Relaxed structures from a DFT study of Ga on Si's site near the interface of Si3N4 on the polar faces of Al0.25Ga0.75N

They can include metastable forms and reference structures, such as a clean host or a free molecule. Learned potentials proposed many of the starting structures, and made any amorphous part.

A periodic cell (Al20Ga56H21N146Si49, charge -1), relaxed in r2SCAN:
292
Lattice="11.4786 0 0 -0.4415 11.4701 0 -0.3003 -0.2072 23.7841" pbc="T T T"
H 7.231 10.332 0.023
N 10.195 1.205 0.475
N 0.043 6.631 0.538
N 9.172 4.41 0.679
N 6.986 1.985 0.78
N 3.828 2.722 0.828
N 0.748 3.524 0.832
N 6.088 5.032 0.761
N 2.121 8.903 0.829
N 10.557 9.684 0.81
N 4.297 11.088 0.781
N 1.63 0.421 0.936
N 3.099 5.811 0.938
N 8.299 7.374 0.912
N 5.239 8.048 0.9
N 7.459 10.429 1.003
Ga 8.739 2.501 1.235
Al 0.4 1.683 1.347
Ga 10.137 7.859 1.319
Al 9.243 10.972 1.301
Ga 6.528 0.286 1.423
Ga 3.352 0.902 1.429
Ga 5.683 3.196 1.387
Ga 2.575 4.103 1.446
Ga 10.949 4.875 1.392
Ga 7.832 5.575 1.437
Al 4.761 6.274 1.439
Ga 1.788 7.053 1.366
Al 0.834 10.192 1.4
Ga 6.982 8.636 1.534
Ga 3.896 9.336 1.486
N 8.783 2.52 3.243
N 9.22 10.94 3.22
N 0.352 1.759 3.261
N 5.654 3.327 3.346
N 10.959 4.849 3.304
N 10.096 7.844 3.28
N 0.854 10.079 3.311
N 6.519 0.212 3.366
N 3.482 0.96 3.374
N 2.569 4.062 3.393
N 7.819 5.551 3.36
N 4.819 6.334 3.362
N 1.729 7.116 3.361
N 6.941 8.616 3.441
N 3.89 9.324 3.41
Ga 1.676 0.449 3.911
Ga 10.09 1.246 3.929
Ga 6.99 2.02 3.922
Ga 9.195 4.29 3.944
Al 3.035 5.833 3.915
Ga 10.539 9.651 3.918
Ga 3.895 2.759 3.979
Ga 0.799 3.522 3.957
Al 6.081 5.062 3.966
Ga -0.04 6.612 3.984
Ga 8.325 7.346 3.969
Al 5.209 8.083 4.006
Al 2.13 8.859 3.986
Ga 7.447 10.438 3.96
Ga 4.334 11.148 4.025
N 6.099 5.049 5.849
N 2.99 5.847 5.837
N 1.683 0.463 5.879
N 10.088 1.232 5.877
N 6.978 1.963 5.887
N 3.885 2.755 5.917
N 0.767 3.547 5.907
N 9.243 4.304 5.891
N -0.04 6.561 5.932
N 8.326 7.364 5.903
N 5.183 8.136 5.883
N 2.156 8.854 5.884
N 10.526 9.651 5.867
N 7.411 10.459 5.91
N 4.357 11.133 5.972
Al 6.535 0.22 6.519
Ga 8.752 2.501 6.503
Ga 5.659 3.263 6.526
Ga 2.56 4.054 6.519
Al 10.975 4.803 6.516
Ga 7.866 5.562 6.497
Ga 4.764 6.325 6.509
Al 1.713 7.098 6.484
Ga 10.102 7.875 6.531
Ga 6.969 8.646 6.501
Al 3.882 9.371 6.518
Ga 0.822 10.146 6.538
Ga 9.204 10.921 6.528
Ga 3.442 0.968 6.557
Ga 0.374 1.742 6.551
N 6.52 0.227 8.416
N 8.745 2.501 8.437
N 10.985 4.788 8.404
N 7.819 5.559 8.431
N 1.718 7.098 8.369
N 6.935 8.63 8.445
N 3.908 9.336 8.405
N 3.409 1.004 8.512
N 0.405 1.704 8.514
N 5.617 3.289 8.474
N 2.601 4.01 8.475
N 4.815 6.325 8.46
N 10.092 7.908 8.47
N 0.834 10.189 8.501
N 9.204 10.919 8.469
Ga 9.193 4.305 9.025
Al 6.09 5.037 9.041
Ga -0.045 6.597 9.023
Ga 8.304 7.364 9.033
Al 5.206 8.098 9.021
Ga 10.076 1.236 9.106
Ga 6.967 2.009 9.088
Al 3.887 2.758 9.104
Ga 0.834 3.517 9.138
Ga 3.013 5.817 9.089
Ga 2.137 8.859 9.109
Ga 7.418 10.428 9.06
Ga 4.298 11.142 9.065
Al 1.702 0.451 9.156
Ga 10.546 9.697 9.181
N 9.188 4.296 10.936
N 6.099 5.011 10.916
N -0.014 6.629 10.933
N 5.192 8.105 10.909
N 10.058 1.29 11.042
N 7.022 1.999 11.047
N 3.888 2.76 10.993
N 2.966 5.844 11.029
N 8.321 7.396 10.956
N 7.417 10.447 11.006
N 4.255 11.06 11.002
N 1.66 0.441 11.059
N 0.814 3.491 11.132
N 2.161 8.806 11.075
N 10.542 9.76 11.171
Ga 10.953 4.861 11.537
Ga 6.962 8.642 11.506
Ga 6.449 0.209 11.58
Al 0.341 1.696 11.648
Al 8.777 2.566 11.595
Ga 7.84 5.596 11.569
Ga 4.78 6.287 11.554
Ga 10.118 7.902 11.612
Al 3.901 9.286 11.598
Ga 3.436 0.969 11.716
Ga 5.65 3.245 11.653
Al 1.667 7.061 11.681
Ga 2.607 4.057 11.791
Ga 9.125 11.023 11.764
Ga 0.913 10.115 11.868
H 0.24 1.464 13.219
H 3.536 1.037 13.27
N 6.18 -0.009 13.438
N 8.944 2.863 13.398
N 10.762 5.188 13.448
N 7.977 5.675 13.444
N 5.031 6.208 13.454
N 10.152 7.899 13.472
N 6.852 8.697 13.476
N 1.436 7.101 13.556
N 3.996 8.75 13.566
N 5.579 3.198 13.669
N 2.981 4.324 13.654
N 1.525 9.809 13.819
N 8.489 11.309 13.791
H 6.552 3.417 13.913
H -0.058 4.512 13.869
Si 9.088 4.516 13.914
Ga 8.428 7.437 14.024
H 4.14 9.697 13.956
Si -0.191 6.829 14.114
Si 5.424 7.731 14.067
Si 6.918 10.438 14.136
Si 4.601 4.693 14.195
H 0.461 2.637 14.289
Si 2.349 8.333 14.325
H 9.259 10.879 14.348
Si 5.811 1.263 14.567
Si 8.723 1.631 14.611
N 0.564 3.382 14.99
Si 2.189 3.905 15.106
Si 0.881 10.6 15.119
N 7.23 1.642 15.336
N 1.525 0.8 15.381
N 9.212 4.334 15.586
N 10.667 10.637 15.565
N 10.084 1.811 15.743
N 3.374 2.742 15.701
N 4.68 0.443 15.762
N 5.699 7.669 15.763
N 8.494 7.954 15.837
N 6.585 10.159 15.786
N 4.722 4.846 15.938
N -0.37 6.793 15.881
Si 10.602 3.438 15.995
N 2.81 8.051 16.014
Si -0.113 0.804 16.135
Si 3.041 1.176 16.122
H 9.085 5.149 16.169
N 1.956 5.249 16.248
Si 7.048 8.59 16.374
Si 4.555 3.342 16.823
Si 9.837 7.606 16.785
Si 4.375 7.935 16.758
N 1.301 10.034 16.762
Si 5.301 10.871 16.76
H 6.437 2.095 16.912
Si 3.454 5.393 17.048
Si 0.5 5.735 17.003
Si -0.346 10.207 17.18
N 4.258 9.58 17.396
N 11.065 4.188 17.453
Si 2.525 9.179 17.459
N 5.692 2.36 17.592
H 6.824 6.069 17.706
N 2.624 1.343 17.783
N -0.135 0.324 17.881
N 10.363 8.915 17.851
N 6.869 0.11 18.049
N 3.506 4.006 18.049
N 9.42 6.44 17.969
N 4.063 6.701 17.957
N 7.061 8.772 18.069
H 2.052 0.611 18.177
H 8.788 2.12 18.408
N 0.621 6.722 18.456
Si 7.943 6.004 18.658
Si 2.682 2.73 18.777
Si 7.375 10.361 18.773
Si 10.059 3.881 18.891
Si 5.931 1.278 18.998
N 9.627 2.199 18.982
N 8.355 4.432 19.196
Si 10.581 6.505 19.244
N 2.108 8.851 19.203
Si 10.36 0.686 19.28
N 8.987 10.664 19.39
Si 10.133 9.297 19.532
Si 6.5 8.125 19.614
Si 4.278 6.277 19.677
N 4.987 -0.058 19.825
N 1.3 3.022 19.81
Si 1.618 7.262 19.795
N 10.929 4.96 19.935
N 3.796 2.316 19.997
N 5.432 4.907 20.026
N 2.576 5.854 20.139
N 7.507 6.863 20.125
N 6.398 2.477 20.237
N 9.918 7.767 20.2
N 4.892 7.921 20.153
N 6.641 9.758 20.213
Si 7.113 4.043 20.288
N 2.148 0.317 20.368
Si 1.128 4.645 20.459
N -0.018 9.886 20.511
Si 1.724 10.063 20.451
Si 3.778 0.752 20.65
Si 4.897 3.374 20.608
Si 4.786 9.746 20.674
Si 1.132 1.599 20.898
N 10.988 0.946 21
H -0.373 10.707 21.014
Si 8.704 7.375 21.337
N 0.722 7.362 21.427
H 0.188 8.232 21.391
N 3.141 9.877 21.55
Si 7.266 10.095 21.799
N 8.37 0.285 22.026
N 7.351 4.321 22.034
N 0.78 4.825 22.18
N 9.553 6.026 22.225
N 8.215 8.746 22.2
H 7.564 0.836 22.348
N 4.071 0.947 22.334
N 4.511 3.653 22.269
N 5.532 10.152 22.29
Si 9.81 1.262 22.369
N 1.667 2.297 22.391
N 10.106 3.039 22.382
H 5.479 6.149 22.393
Si -0.154 6.239 22.498
Si 8.958 4.406 22.686
Si 5.768 4.756 22.788
Si 4.047 10.835 22.816
Si 3.421 2.42 22.889
Si 0.37 3.349 22.891
H 1.898 8.674 23.591
H 10.2 9.45 23.569
H 7.941 7.333 23.686
H 4.968 7.903 23.663

A periodic cell (Al20Ga56H21N146Si49, net moment 1 μB), relaxed in HSE06:
292
Lattice="11.4786 0 0 -0.4415 11.4701 0 -0.3003 -0.2072 23.7841" pbc="T T T"
H 7.262 10.321 0.026
N 10.194 1.208 0.476
N 0.035 6.635 0.538
N 9.169 4.413 0.681
N 6.986 1.985 0.799
N 3.827 2.723 0.834
N 0.746 3.527 0.838
N 6.084 5.033 0.765
N 2.118 8.905 0.841
N 10.557 9.685 0.823
N 4.297 11.086 0.778
N 8.299 7.376 0.92
N 5.237 8.047 0.912
N 1.63 0.421 0.953
N 3.094 5.812 0.962
N 7.462 10.426 1.009
Ga 8.738 2.502 1.242
Ga 10.134 7.862 1.331
Al 9.245 10.973 1.312
Ga 6.531 0.281 1.424
Ga 3.355 0.901 1.434
Al 0.4 1.683 1.354
Ga 5.683 3.197 1.393
Ga 10.947 4.876 1.394
Ga 7.828 5.578 1.441
Ga 1.783 7.056 1.371
Al 0.833 10.194 1.417
Ga 2.573 4.1 1.455
Al 4.758 6.273 1.451
Ga 6.981 8.634 1.542
Ga 3.894 9.335 1.492
N 8.787 2.517 3.249
N 9.221 10.937 3.23
N 0.352 1.757 3.269
N 10.959 4.848 3.306
N 10.096 7.842 3.29
N 0.855 10.077 3.324
N 6.52 0.207 3.369
N 3.486 0.958 3.379
N 5.656 3.323 3.352
N 2.57 4.056 3.4
N 7.821 5.548 3.364
N 4.821 6.33 3.37
N 1.727 7.114 3.367
N 6.942 8.614 3.449
N 3.891 9.323 3.416
Ga 1.681 0.447 3.91
Ga 10.092 1.242 3.933
Ga 6.992 2.015 3.921
Ga 9.197 4.287 3.945
Al 3.036 5.83 3.911
Ga 10.54 9.647 3.924
Ga 3.898 2.756 3.982
Ga 0.799 3.521 3.958
Al 6.083 5.056 3.968
Ga -0.039 6.609 3.987
Ga 8.325 7.342 3.972
Al 5.209 8.08 4.008
Al 2.132 8.855 3.99
Ga 7.447 10.436 3.962
Ga 4.337 11.145 4.028
N 2.993 5.839 5.837
N 1.688 0.457 5.884
N 10.092 1.223 5.884
N 6.982 1.956 5.891
N 3.89 2.747 5.922
N 0.772 3.539 5.91
N 9.247 4.296 5.894
N 6.102 5.039 5.852
N -0.036 6.556 5.937
N 8.329 7.357 5.909
N 5.184 8.127 5.885
N 2.157 8.85 5.89
N 10.529 9.646 5.875
N 7.416 10.454 5.913
N 4.361 11.128 5.977
Al 6.54 0.212 6.52
Ga 0.38 1.733 6.546
Ga 8.755 2.492 6.5
Ga 5.663 3.254 6.524
Ga 2.566 4.048 6.513
Al 10.98 4.795 6.509
Ga 7.868 5.554 6.489
Ga 4.767 6.316 6.502
Al 1.72 7.09 6.479
Ga 10.107 7.869 6.526
Ga 6.968 8.643 6.493
Al 3.886 9.364 6.512
Ga 0.825 10.142 6.537
Ga 9.205 10.913 6.531
Ga 3.447 0.962 6.556
N 6.527 0.214 8.422
N 8.752 2.488 8.44
N 10.994 4.777 8.401
N 7.824 5.545 8.426
N 1.729 7.088 8.368
N 6.934 8.623 8.435
N 3.91 9.327 8.4
N 3.415 0.995 8.517
N 0.412 1.691 8.515
N 5.626 3.276 8.48
N 2.61 4.001 8.473
N 4.821 6.308 8.457
N 10.101 7.899 8.471
N 0.838 10.182 8.51
N 9.205 10.906 8.482
Ga 9.201 4.295 9.003
Al 6.096 5.025 9.035
Ga -0.032 6.585 8.998
Ga 8.299 7.357 8.999
Al 5.208 8.083 9.009
Ga 10.084 1.226 9.095
Ga 6.975 1.993 9.083
Al 3.894 2.75 9.097
Ga 0.846 3.502 9.118
Ga 3.023 5.806 9.083
Ga 2.146 8.85 9.1
Ga 7.416 10.408 9.068
Ga 4.303 11.128 9.055
Al 1.711 0.444 9.155
Ga 10.552 9.689 9.172
N 9.21 4.288 10.921
N 6.116 4.993 10.925
N -0.002 6.615 10.922
N 8.325 7.383 10.913
N 5.181 8.078 10.886
N 10.067 1.277 11.038
N 3.901 2.754 10.997
N 2.97 5.829 11.031
N 7.416 10.418 11.021
N 4.254 11.04 10.994
N 1.674 0.434 11.074
N 7.034 1.977 11.055
N 0.827 3.478 11.115
N 2.16 8.797 11.071
N 10.542 9.738 11.208
Ga 10.977 4.842 11.498
Ga 7.865 5.595 11.521
Ga 10.105 7.869 11.512
Ga 6.946 8.606 11.546
Ga 6.451 0.164 11.588
Al 0.35 1.693 11.637
Al 8.789 2.562 11.562
Ga 5.665 3.224 11.624
Ga 4.787 6.273 11.557
Al 3.91 9.258 11.587
Ga 3.461 0.955 11.698
Al 1.679 7.057 11.668
Ga 9.111 11.017 11.739
Ga 2.609 4.047 11.78
Ga 0.93 10.109 11.859
H 0.244 1.496 13.217
H 3.636 1.1 13.277
N 6.071 0.041 13.421
N 8.979 2.903 13.369
N 10.839 5.155 13.44
N 8.098 5.687 13.395
N 10.091 7.694 13.411
N 6.823 8.45 13.415
N 5.016 6.132 13.46
N 1.439 7.118 13.557
N 3.996 8.712 13.553
N 5.57 3.153 13.734
N 2.949 4.29 13.661
N 9.01 -0.027 13.804
N 1.505 9.804 13.823
H 6.542 3.408 13.942
H 0.014 4.468 13.851
Si 9.179 4.525 13.897
H 4.215 9.65 13.924
Ga 8.3 7.458 14.045
Si 5.439 7.676 14.037
Si -0.126 6.745 14.148
Si 4.55 4.677 14.216
H 0.47 2.624 14.334
Si 2.369 8.353 14.326
H 9.298 10.95 14.365
Si 5.629 1.367 14.47
Si 6.931 11.158 14.472
Si 8.848 1.695 14.56
N 0.563 3.378 15.024
N 7.271 1.381 15.142
Si 2.18 3.911 15.132
Si 0.886 10.607 15.127
N 1.522 0.809 15.388
N 9.218 4.327 15.571
N 10.668 10.651 15.564
N 3.37 2.754 15.712
N 4.661 0.495 15.78
N 10.098 1.836 15.771
N 5.691 7.686 15.755
N 8.499 7.996 15.83
N 6.567 10.21 15.818
N 4.693 4.854 15.95
N -0.381 6.79 15.881
Si 10.615 3.458 16.029
N 2.804 8.059 16.017
Si 3.023 1.193 16.148
Si -0.1 0.813 16.153
H 9.058 5.133 16.158
N 1.938 5.26 16.26
Si 7.031 8.633 16.334
Si 4.53 3.362 16.845
Si 9.821 7.617 16.791
Si 4.376 7.951 16.753
N 1.292 10.042 16.763
Si 5.261 10.893 16.797
H 6.416 2.077 16.943
Si 0.486 5.746 17.03
Si 3.435 5.415 17.061
Si -0.353 10.215 17.185
N 4.233 9.597 17.39
N 11.056 4.215 17.474
Si 2.51 9.175 17.462
N 5.686 2.383 17.59
H 6.822 6.08 17.7
N 2.59 1.374 17.792
N 10.355 8.922 17.847
N -0.141 0.333 17.881
N 9.418 6.444 17.966
N 4.05 6.723 17.961
N 7.038 8.8 18.045
N 6.839 0.148 18.058
N 3.493 4.025 18.064
H 2.039 0.637 18.202
N 0.61 6.742 18.459
H 8.727 2.154 18.552
Si 7.938 6.019 18.66
Si 2.676 2.747 18.8
Si 7.355 10.383 18.761
Si 10.052 3.904 18.915
Si 5.894 1.304 19.026
N 9.64 2.222 18.99
N 8.351 4.45 19.207
N 2.098 8.86 19.201
Si 10.357 0.699 19.29
Si 10.574 6.525 19.254
N 8.974 10.684 19.371
Si 10.116 9.314 19.527
Si 6.492 8.145 19.595
Si 4.27 6.297 19.682
N 4.976 -0.052 19.827
N 1.307 3.044 19.833
Si 1.606 7.275 19.802
N 10.931 4.983 19.945
N 3.823 2.306 19.977
N 5.421 4.925 20.037
N 2.567 5.873 20.141
N 7.496 6.88 20.113
N 4.886 7.941 20.143
N 6.395 2.505 20.237
N 9.899 7.786 20.197
N 6.634 9.773 20.202
Si 7.099 4.077 20.3
N 2.136 0.333 20.363
Si 1.716 10.077 20.444
Si 1.127 4.669 20.477
N -0.026 9.902 20.492
Si 4.892 3.385 20.619
Si 3.768 0.748 20.661
Si 4.78 9.758 20.672
Si 1.126 1.612 20.91
N 10.986 0.951 21.007
H -0.379 10.719 21.002
Si 8.688 7.386 21.335
N 0.698 7.367 21.412
H 0.159 8.232 21.368
N 3.136 9.902 21.536
Si 7.258 10.104 21.792
N 8.371 0.289 22.031
N 7.342 4.339 22.04
N 0.772 4.836 22.19
N 9.54 6.036 22.222
N 8.195 8.752 22.195
H 7.566 0.839 22.348
N 4.061 0.955 22.338
N 4.499 3.658 22.272
N 5.525 10.163 22.277
Si 9.808 1.266 22.384
N 1.663 2.307 22.399
N 10.102 3.044 22.389
H 5.46 6.153 22.399
Si -0.172 6.244 22.499
Si 8.952 4.414 22.694
Si 5.757 4.763 22.795
Si 4.044 10.843 22.815
Si 3.415 2.425 22.898
Si 0.362 3.356 22.899
H 1.888 8.685 23.605
H 10.206 9.457 23.585
H 7.946 7.335 23.696
H 4.966 7.891 23.677

A periodic cell (Al20Ga56H21N146Si49, charge -1), relaxed in HSE06:
292
Lattice="11.4786 0 0 -0.4415 11.4701 0 -0.3003 -0.2072 23.7841" pbc="T T T"
H 7.252 10.329 0.026
N 10.197 1.205 0.475
N 0.041 6.632 0.533
N 9.173 4.41 0.677
N 6.989 1.984 0.801
N 3.829 2.721 0.826
N 0.751 3.525 0.831
N 6.089 5.032 0.759
N 2.12 8.904 0.839
N 10.559 9.684 0.822
N 4.299 11.084 0.777
N 8.302 7.376 0.916
N 5.24 8.047 0.909
N 1.632 0.42 0.952
N 3.099 5.812 0.959
N 7.463 10.426 1.008
Ga 8.742 2.501 1.238
Ga 10.138 7.859 1.326
Al 9.246 10.973 1.31
Ga 6.531 0.281 1.425
Ga 3.358 0.901 1.429
Al 0.402 1.683 1.351
Ga 5.683 3.198 1.389
Ga 2.576 4.099 1.449
Ga 10.951 4.874 1.388
Ga 7.832 5.576 1.436
Al 4.763 6.272 1.447
Ga 1.785 7.055 1.369
Al 0.834 10.193 1.416
Ga 6.984 8.634 1.541
Ga 3.897 9.334 1.49
N 8.787 2.52 3.246
N 9.221 10.939 3.228
N 0.353 1.76 3.265
N 5.655 3.328 3.348
N 10.959 4.85 3.301
N 10.097 7.842 3.286
N 0.855 10.078 3.322
N 6.52 0.209 3.37
N 3.487 0.96 3.375
N 2.57 4.059 3.395
N 7.821 5.551 3.359
N 4.822 6.333 3.368
N 1.727 7.116 3.364
N 6.943 8.616 3.447
N 3.892 9.324 3.414
Ga 1.68 0.451 3.91
Ga 10.092 1.246 3.932
Ga 6.992 2.019 3.92
Ga 9.198 4.291 3.946
Al 3.036 5.832 3.912
Ga 10.54 9.648 3.924
Ga 3.897 2.76 3.981
Ga 0.799 3.525 3.958
Al 6.084 5.06 3.969
Ga -0.039 6.61 3.988
Ga 8.325 7.344 3.974
Al 5.21 8.083 4.01
Al 2.133 8.856 3.991
Ga 7.447 10.438 3.965
Ga 4.336 11.147 4.029
N 2.992 5.845 5.837
N 1.685 0.463 5.88
N 10.09 1.231 5.879
N 6.979 1.963 5.887
N 3.886 2.753 5.919
N 0.768 3.547 5.908
N 9.244 4.303 5.893
N 6.102 5.047 5.853
N -0.039 6.561 5.935
N 8.327 7.363 5.907
N 5.185 8.134 5.887
N 2.158 8.853 5.888
N 10.527 9.649 5.872
N 7.413 10.457 5.914
N 4.358 11.132 5.975
Al 6.537 0.219 6.521
Ga 8.753 2.499 6.504
Ga 5.659 3.261 6.526
Ga 2.561 4.054 6.519
Al 10.976 4.802 6.518
Ga 7.867 5.562 6.5
Ga 4.765 6.324 6.508
Al 1.715 7.095 6.485
Ga 10.103 7.873 6.535
Ga 6.969 8.646 6.504
Al 3.885 9.368 6.519
Ga 0.823 10.147 6.538
Ga 9.205 10.92 6.531
Ga 3.443 0.968 6.558
Ga 0.376 1.741 6.55
N 6.522 0.226 8.418
N 8.746 2.499 8.438
N 10.985 4.786 8.407
N 7.821 5.557 8.434
N 1.72 7.095 8.37
N 6.936 8.629 8.447
N 3.909 9.334 8.406
N 3.411 1.002 8.513
N 0.406 1.703 8.513
N 5.619 3.288 8.474
N 2.603 4.01 8.474
N 4.816 6.323 8.46
N 10.092 7.906 8.473
N 0.835 10.187 8.5
N 9.204 10.917 8.472
Ga 9.194 4.302 9.025
Al 6.091 5.036 9.043
Ga -0.044 6.596 9.022
Ga 8.303 7.362 9.036
Al 5.208 8.095 9.021
Ga 10.077 1.234 9.105
Ga 6.969 2.009 9.088
Al 3.888 2.759 9.104
Ga 0.837 3.515 9.136
Ga 3.014 5.816 9.09
Ga 2.139 8.857 9.107
Ga 7.418 10.427 9.062
Ga 4.301 11.14 9.062
Al 1.702 0.45 9.154
Ga 10.547 9.696 9.183
N 9.191 4.294 10.936
N 6.099 5.008 10.919
N -0.015 6.626 10.933
N 5.194 8.101 10.911
N 10.058 1.287 11.041
N 7.022 1.996 11.046
N 3.89 2.76 10.993
N 2.967 5.843 11.03
N 8.319 7.395 10.958
N 7.417 10.444 11.008
N 4.258 11.055 10.999
N 1.661 0.437 11.056
N 0.817 3.492 11.126
N 2.16 8.805 11.072
N 10.542 9.758 11.174
Ga 10.956 4.858 11.537
Ga 6.961 8.641 11.51
Ga 6.45 0.205 11.581
Al 0.344 1.697 11.639
Al 8.778 2.564 11.593
Ga 7.842 5.592 11.568
Ga 4.781 6.284 11.558
Ga 10.118 7.899 11.612
Al 3.901 9.281 11.592
Ga 3.438 0.965 11.706
Ga 5.651 3.241 11.655
Al 1.666 7.06 11.681
Ga 2.608 4.056 11.79
Ga 9.125 11.023 11.763
Ga 0.913 10.113 11.867
H 0.252 1.466 13.212
H 3.547 1.034 13.267
N 6.177 -0.007 13.438
N 8.945 2.859 13.396
N 10.767 5.181 13.449
N 7.985 5.67 13.44
N 5.037 6.201 13.458
N 10.146 7.886 13.471
N 6.848 8.697 13.481
N 1.431 7.103 13.556
N 3.992 8.743 13.564
N 5.576 3.185 13.678
N 2.98 4.324 13.657
N 1.524 9.808 13.819
N 8.487 11.311 13.792
H 6.547 3.407 13.923
H -0.058 4.507 13.874
Si 9.094 4.511 13.908
H 4.139 9.688 13.949
Ga 8.425 7.43 14.029
Si -0.195 6.824 14.112
Si 5.421 7.729 14.066
Si 6.914 10.443 14.139
Si 4.597 4.686 14.2
H 0.471 2.634 14.302
Si 2.346 8.335 14.324
H 9.254 10.883 14.351
Si 5.809 1.268 14.566
Si 8.723 1.628 14.61
N 0.569 3.381 14.997
Si 2.191 3.911 15.113
Si 0.885 10.6 15.12
N 7.231 1.636 15.334
N 1.528 0.799 15.386
N 9.216 4.329 15.58
N 10.672 10.64 15.563
N 10.089 1.81 15.738
N 3.373 2.747 15.703
N 4.68 0.452 15.762
N 5.696 7.669 15.762
N 8.489 7.949 15.841
N 6.581 10.16 15.787
N 4.712 4.845 15.942
N -0.377 6.788 15.879
Si 10.603 3.437 15.992
N 2.81 8.053 16.014
Si -0.108 0.804 16.134
Si 3.043 1.181 16.125
H 9.087 5.141 16.163
N 1.95 5.249 16.257
Si 7.043 8.591 16.372
Si 4.547 3.343 16.827
Si 9.835 7.604 16.785
Si 4.374 7.939 16.756
N 1.299 10.034 16.76
Si 5.3 10.876 16.758
H 6.424 2.085 16.91
Si 0.487 5.733 17.004
Si 3.447 5.395 17.051
Si -0.346 10.209 17.177
N 4.254 9.583 17.387
N 11.057 4.194 17.451
Si 2.525 9.177 17.453
N 5.682 2.353 17.589
H 6.823 6.079 17.712
N 2.62 1.351 17.782
N 10.362 8.914 17.845
N -0.136 0.323 17.877
N 6.857 0.112 18.049
N 9.423 6.438 17.971
N 4.059 6.705 17.957
N 3.509 4.01 18.057
N 7.056 8.776 18.068
H 2.046 0.62 18.174
H 8.789 2.127 18.423
N 0.617 6.723 18.453
Si 7.946 6.009 18.662
Si 2.686 2.731 18.782
Si 7.369 10.365 18.768
Si 10.059 3.889 18.889
Si 5.918 1.283 18.998
N 9.636 2.206 18.981
N 8.356 4.438 19.2
Si 10.582 6.51 19.247
N 2.109 8.849 19.196
Si 10.363 0.689 19.278
N 8.985 10.669 19.381
Si 10.13 9.302 19.522
Si 6.499 8.128 19.611
Si 4.276 6.281 19.674
N 4.989 -0.058 19.826
N 1.307 3.029 19.814
Si 1.614 7.261 19.785
N 10.932 4.964 19.935
N 3.801 2.308 19.997
N 5.43 4.913 20.036
N 2.573 5.858 20.134
N 7.505 6.865 20.125
N 4.892 7.926 20.148
N 6.396 2.487 20.228
N 9.912 7.774 20.198
N 6.641 9.76 20.21
Si 7.108 4.055 20.288
N 2.146 0.32 20.362
Si 1.726 10.065 20.438
Si 1.13 4.653 20.458
N -0.016 9.889 20.495
Si 4.897 3.372 20.608
Si 3.777 0.744 20.653
Si 4.788 9.752 20.668
Si 1.135 1.605 20.895
N 10.992 0.947 21
H -0.368 10.71 20.998
Si 8.7 7.376 21.333
N 0.71 7.356 21.408
H 0.172 8.222 21.363
N 3.145 9.89 21.536
Si 7.268 10.092 21.795
N 8.379 0.277 22.034
N 7.35 4.323 22.033
N 0.778 4.825 22.179
N 9.55 6.026 22.221
N 8.206 8.741 22.2
H 7.572 0.831 22.337
N 4.067 0.946 22.336
N 4.512 3.648 22.268
N 5.534 10.153 22.282
Si 9.816 1.259 22.373
N 1.668 2.298 22.39
N 10.107 3.036 22.387
H 5.471 6.146 22.394
Si -0.161 6.235 22.489
Si 8.958 4.405 22.686
Si 5.766 4.753 22.784
Si 4.05 10.836 22.811
Si 3.421 2.419 22.886
Si 0.369 3.348 22.889
H 1.89 8.685 23.603
H 10.207 9.456 23.584
H 7.948 7.341 23.692
H 4.971 7.894 23.674
